Crystal	System	Method	Remark	Result
beta-Si₃N₄	O interstitial adjacent to an Al-for-Si substitution, charge 0, spin 1/2, about C1 symmetry, nucleus: N with 1 O at 1.44 Å, 2 Si at 1.78 to 1.81 Å and 1 Al at 1.99 Å, 1.44 Å from the atom with the most spin	HSE06	-	smallest-magnitude principal value of the ¹⁴N hyperfine tensor -1.28 MHz; ¹⁴N HFC principal value A_ii (second largest in magnitude) -2.13 MHz; ¹⁴N HFC tensor principal value of greatest magnitude 8.64 MHz; core contribution to A_iso(¹⁴N) -2.10 MHz
gas-phase ion-pair formation e⁻ + MoCpCl → MoCp⁺ + Cl⁻ + e⁻	-	B2GP-PLYP-D3(BJ)//ωB97X-D3(BJ)	not checked against measurements	E_th (thermochemical, 0 K) 7.61 eV